Computed values

Within r²SCAN, FeCoSi in P-3m1 is found to have an average energy of a set of vacancies of 1.10 eV.
brezinaite (Cr₃S₄) was studied in r²SCAN, where its bulk modulus equals 76 GPa.
Within r²SCAN, LaRu2B2 in Fddd is found to have a formation energy per atom of -0.59 eV per atom.
Within r²SCAN, AuLi₈ in I4/mmm, no. 139 is found to have a density of 2.58 g/cm^3, an energy relative to competing phases of 13 meV atom⁻¹, a cohesive energy (E_coh) of 1.95 eV per atom and a N(EF) of 0.39 per eV per atom.
ScTi2Co3 in P4/mmm was studied in r²SCAN+rVV10, where its density equals 6.31 g/cm^3, its energy relative to competing phases equals -5 meV atom⁻¹, its cohesive energy (E_coh) equals 5.23 eV per atom and its N(EF) equals 0.38 per eV per atom.
Within r²SCAN, Mn2Fe3Al3 in Immm is found to have an average volume per atom of 13.1 Å^3/atom.
Zr8SnSi7 in P-1 (compare: mixture) was studied in RPBE, where its volume V from the Hammer–Hansen–Nørskov functional (RPBE) equals 18.76 Å^3/atom and its E_form (GGA-RPBE) equals -0.817 eV per atom.
Within r²SCAN, Zr2Cd in I4/mmm is found to have an average volume per atom of 22.2 Å^3/atom.
Within r²SCAN+rVV10, CdMg₄S₅ in P3m1, no. 156 is found to have a magnetization M of 0.00 Bohr magnetons per atom.
Within r²SCAN, a neutral La vacancy in hexagonal La2O3 in P-3m1 is found to have a ΔM_tot per vacancy of 1 Bohr magnetons.
MgSc₂ in Cmcm, no. 63 was studied in PBEsol, where its density equals 2.75 g/cm^3, its energy relative to competing phases equals -6 meV atom⁻¹ and its N(EF) equals 1.39 per eV per atom.
The (310) facet of γ-Mg₂GeO₄ was studied in r²SCAN+rVV10, where its specific surface energy equals 2.21 J/m2.
defect spinel Ti₃Zn₂O₈ was studied in r²SCAN, where its bulk modulus equals 140 GPa.
The point defect Oᵢ in Ba₂Si₅N₈ in Pmn2₁, no. 31 was studied in the study of a defect (r²SCAN, against HSE06's band edges), where its defect formation enthalpy at mid-gap EF under the growth conditions most favourable to the defect equals 4.52 eV and its interstitial E_f at EF = Eg/2 (elemental chemical potential) equals 0.18 eV.
Within PBEsol, a dilute Sn solute in Rh7Ir3 in C2/m is found to have a solution energy of Sn on the Ir site of -0.86 eV, an E_sol(Sn_Ir) at the solubility limit of 0.24 eV and a change in supercell volume on replacing one iridium atom with tin of 4.7 Å^3.
Within r²SCANh, Er2Ti2O7 in Fd-3m (remark: 4f levels left out) is found to have a calculated band gap of 4.19 eV.